When a (11-20) slab of ordered ScSe0.5S0.5 [R3m, No. 160] (slab thickness = 5.5 Å) is calculated with DFT (PBEsol), the specific surface energy is 1.2 J m⁻². We ran DFT (PBEsol) on a (001) slab of IrK2O4 [C2/m, No. 12] (slab thickness = 11.6 Å) and found that its specific surface energy is 0.4 J m⁻². We ran DFT (LDA) on a (100) slab of Co4Ni5 [I4/mmm, No. 139] (slab thickness = 7.4 Å) (remark: doubtful: it includes the strain energy of another functional's geometry) and found that its specific surface energy is 3.3 J m⁻². We ran DFT (r2SCAN) on a (111) slab of Br6Cs2Np [Fm-3m, No. 225] (slab thickness = 12.7 Å) (remark: doubtful: it includes the strain energy of another functional's geometry) and found that its specific surface energy is -0.1 J m⁻².